Simulation summary

DFT (r2SCAN) run on Sc4ON in Imma finished: magnetisation = 0.025 T, spin polarisation at Fermi level = 24 %
DFT (r2SCAN) run on tetragonal Ca2Ge4MnPt3 in P-4m2 finished: magnetisation = 0.21 T, spin polarisation at Fermi level = 3 %
r2SCAN+U run on monoclinic CeHO5S in P21/c finished: magnetisation = 0.12 T
r2SCAN+U run on triclinic Mn3O32P8Zn9 in P-1 finished: magnetisation = 0.089 T
DFT (r2SCAN) run on orthorhombic Mg5Sc3 in Cmmm finished: magnetisation = 0.008 T, spin polarisation at Fermi level = 7 %
DFT (r2SCAN) run on monoclinic Li2MnPuSe4 in P2/m finished: magnetisation = 0.60 T, spin polarisation at Fermi level = 100 %
DFT (r2SCAN) run on Fe4NiRh5 in P4/mmm finished: magnetisation = 1.72 T, spin polarisation at Fermi level = -66 %
DFT (r2SCAN) run on tetragonal Br2Cu3O4Ra2 in I4/mmm finished: magnetisation = 0.042 T, spin polarisation at Fermi level = 51 %
r2SCAN+U run on triclinic Cr2Fe3O24P6Sb in P1 finished: magnetisation = 0.13 T
DFT (r2SCAN) run on orthorhombic iron tetraboride in Pnnm finished: magnetisation = 0.058 T, spin polarisation at Fermi level = 58 %
DFT (r2SCAN) run on cubic Fe4NiW in F-43m finished: magnetisation = 1.26 T, spin polarisation at Fermi level = -31 %
r2SCAN+U+rVV10 run on rhombohedral Br6CrKNa2 in R3 finished: magnetisation = 0.12 T
DFT (r2SCAN) run on tetragonal GaMn2Ni9 in P4/mmm finished: magnetisation = 1.04 T, spin polarisation at Fermi level = -24 %
r2SCAN+U run on orthorhombic BiMn2O8Pt in Cmmm finished: magnetisation = 0.62 T, spin polarisation at Fermi level = 100 %
r2SCAN+U run on CaAg2CrF8 in P2/m finished: magnetisation = 0.14 T
DFT (r2SCAN) run on monoclinic Li3Mg2NpO6 in C2/m finished: magnetisation = 0.19 T
r2SCAN+U run on triclinic CuF6U in P-1 finished: magnetisation = 0.096 T
DFT (r2SCAN) run on orthorhombic ordered V3Sn0.5Ge0.5 in Amm2 finished: magnetisation = 0.20 T, spin polarisation at Fermi level = 52 %
DFT (r2SCAN) run on tetragonal FeGa2Ir2MnTi2 in P-4m2 finished: magnetisation = 0.33 T, spin polarisation at Fermi level = 4 %
DFT (r2SCAN) run on orthorhombic ordered Sr1.5Ca0.5Ga in Immm finished: magnetisation = 0.014 T, spin polarisation at Fermi level = 48 %
r2SCAN+U run on rhombohedral Br4FPu2 in R-3m finished: magnetisation = 0.63 T, spin polarisation at Fermi level = 100 %
DFT (r2SCAN) run on Hf2CoRh in P4/mmm finished: magnetisation = 0.26 T, spin polarisation at Fermi level = 37 %
DFT (r2SCAN) run on rhombohedral GaMn2Pd4Sb in R-3m finished: magnetisation = 0.83 T, spin polarisation at Fermi level = -20 %
r2SCAN+U+rVV10 run on triclinic (NH4)2Co(H2P2O7)2·2H2O in P-1 finished: magnetisation = 0.098 T